First-principles data

- BiO4Ta in Cmc21: DFT-PBEsol lowest optical phonon at the zone centre (negative if imaginary) 24.62 cm⁻¹, mean electronic relative permittivity 6.109, long-wavelength refractive index (mean over directions) 2.472